Crystal	Space group	Case	Functional	ΔH_f [eV per atom]	experimental value
RbNb6S8	P-3	-	DFT-r2SCAN	-1.36	-
monoclinic C32 Hf24 Mo8 N1	Cm	spin polarization neglected	DFT-r2SCAN	-0.77	-
tetragonal scandium nickel phosphide (Sc2Ni3P4)	P-4m2	-	DFT-r2SCAN	-1.04	-
monoclinic magnesium hafnium copper hydride (Mg3HfCu8H)	Cm	-	DFT-r2SCAN	-0.12	-
orthorhombic LiAgZn6 intermetallic	Pmm2	-	DFT-r2SCAN	-0.10	-
tetragonal As1 Cu1 O1 Y1	P4/nmm	-	DFT-HSE06	-1.80	-
double perovskite Sr2CaIrO6	-	-	DFT-r2SCAN	-2.38	-
monoclinic bismuth scandium sulfide (BiSc3S6)	C2/c	-	r2SCAN+D4	-1.75	-
tetragonal B1 Ge1 Ta4	P4/mcc	-	r2SCAN+rVV10	-0.54	-
orthorhombic strontium zirconium oxide (SrZr3O)	Cmcm	-	DFT-r2SCAN	-0.96	-
trigonal gadolinium zirconium nickel arsenide (GdZrNi2As2)	P-3m1	-	DFT-r2SCAN	-1.05	-
tetragonal protactinium tin antimonide (Pa2SnSb3)	P-4m2	-	DFT-r2SCAN	-0.59	-
spinel Y2CdS4	Fd-3m	-	DFT-HSE06	-1.90	-
monoclinic sodium iron oxide (Na3Fe5O9)	C2/c	-	r2SCAN+U+rVV10	-1.75	-
tetragonal Be1 Ge1 P2	I-42d	-	r2SCAN+rVV10	-0.34	-
La3Ni4P4	Immm	-	r2SCAN+rVV10	-1.19	-
cubic gadolinium indium nitride (Gd3InN)	Pm-3m	-	DFT-r2SCAN	-1.08	-
orthorhombic S4 Sb1 Sc5	Immm	-	DFT-r2SCAN	-1.84	-
triclinic B7 Ga24 N32 Os1	P1	-	DFT-r2SCAN	-0.52	-
orthorhombic La3Al2Sn2 intermetallic	Immm	-	DFT-r2SCAN	-0.76	-
ε-FeSi-type NiSi	-	-	DFT-r2SCAN	-0.37	NiSi (Pnma): formation enthalpy = -20.6 kcal/mol (298 K)
triclinic Ca7 Cu1 O48 Pd8 Te8	P-1	-	r2SCANh	-1.40	-
triclinic Li8 Mg7 O16 Rb8 V1	P1	-	DFT-r2SCAN	-2.06	-
orthorhombic lanthanum molybdenum nitride (La2MoN3)	Immm	-	DFT-r2SCAN	-1.28	-
HfPd8	I4/mmm	-	DFT-r2SCAN	-0.45	-
monoclinic As1 Cd1 S3	C2/m	-	r2SCAN+rVV10	-0.34	-
orthorhombic yttrium ruthenium silicide (YRuSi)	Pnma	-	DFT-r2SCAN	-0.87	-
monoclinic zinc tantalum nitride (ZnTa2N4)	Cc	spin polarization neglected	DFT-r2SCAN	-1.00	-
triclinic Ag4 Ir3 O32 S8 Zr1	P-1	-	r2SCANh	-1.27	-
Ag18Bi5PtSe18	P1	-	r2SCAN+rVV10	-0.17	-
CsPr(CO3)2	P-1	-	r2SCAN+rVV10	-2.33	-
Nb2(PO4)3	R-3c	-	r2SCAN+rVV10	-2.62	-